formula, case, theory, remark, "core-level O 1s binding energy (from the vacuum level of the adsorbate-free surface, calibrated to one measured line) [eV]", core-level O 1s binding-energy shift (relative to the substrate's own line) [eV]
OH-terminated α-cristobalite SiO2(101) bearing 4.9 single Si–OH groups per square nanometer, "surface O atom (bonded to Si; accepting an H bond from N, accepting an H bond from O; 0.4 Å below the adsorbate-free surface's top heavy atom) beside reacted Sn(iPr)(NMe2)3 (turned into C9H27N3Sn (with H2 from the slab, on O)), at a coverage of 0.61/nm²", PBEsol ΔSCF on r²SCAN+rVV10 geometries, "its lab check passed, but had no case like this; other products may be lower", 535.37, -2.57